Computed values

When K on Al's site in wurtzite AlN (P63mc) (charge -2) is calculated with HSE06, the on-site IFC of K (softest axis) is 11.4 eV/Å², the intermediate principal on-site spring constant k_mid of potassium is 11.4 eV/Å² and the K self-force constant along the stiffest principal axis is 11.7 eV/Å².

When K on Al's site in α-Al2O3 (R-3c) (charge -2, K relaxed off the site) is calculated with HSE06, the on-site IFC of K (softest axis) is 7.4 eV/Å², the intermediate principal on-site spring constant k_mid of potassium is 22.9 eV/Å² and the K self-force constant along the stiffest principal axis is 22.9 eV/Å².